First-principles data

[Co(C2O4)(OH)(H2O)3] in aqueous solution, octahedral, singlet, ligand bound by 2 carboxyl O; ligand, in any protonation state: oxalate by ωB97M-V/SMD//B3LYP-D4 with no outer waters -> minimum WBI of the Co–O bonds to the ligand's carboxyl donor atoms 0.42, largest cobalt–carboxyl oxygen Wiberg bond order 0.43, WBO(Co–OH) 0.58, lowest Co–O(H2O) WBI 0.23, max. WBI(Co–OH2) 0.28